First-principles data

r²SCAN predicts that an excess chlorine atom in a-W<sub>4</sub>N (mean over cells) (remark: not checked against measurements; a most stable site has a host atom moved to another place, and a lower one may have been missed; an unconverged hop may be higher; a learned potential made the glass) has a zero-point energy correction to the activation energy for diffusion of -0.01 eV.